DFT results

Ir(acac)3/purge/Al(CH3)2Cl/purge/H2/purge sequence for thermal ALD of IrAl on Al/Ir-terminated IrAl(110), doses: 10 Pa for 2 s then 100 Pa for 10 s then 100 Pa for 10 s, with 5 s purges, acac: acetylacetonate
functional: a mean-field microkinetic model on r2SCAN+rVV10//rev-vdW-DF2 (worse than guessing on published processes)
remark: this model missed its lab check; the model has no sink for the precursor's carbon, so any that stays limits growth; some by-products' volatility is assumed; saturation is unsure, as dense layers rebuild the surface; no growth of IrAl; that may be false, as this functional puts deposition too far uphill
net areal density of Al atoms added per cycle at 300 °C: 0.020 atoms/nm²
net areal density of Ir atoms added per cycle at 300 °C: 0.018 atoms/nm²

clean amorphous InGaZnO4 surface, etch step CF3I(g) → CF3 (on 1 O) + I (on 2 Zn) (CF3I breaking its C-I bond), in-plane cell area of 1.16 nm²
functional: RPBE//r2SCAN+rVV10
remark: not checked against measurements; one patch of a glass that a learned potential made
adsorption energy E_ads before reaction (negative = exothermic): -0.20 eV
energy of the product state with respect to the non-interacting reactants: -1.94 eV